Crystal & Space group & Theory & Remark & top zone-centre optical mode [1/cm] \\
\hline
ordered Ga$_{0.75}$Al$_{0.25}$As$_{0.25}$Sb$_{0.75}$ & #156 & r2SCAN & without LO-TO splitting & 330 \\
Al3AsSb2 & Imm2 & PET-MAD-S 1.6 (machine-learned potential) & without LO-TO splitting & 336 \\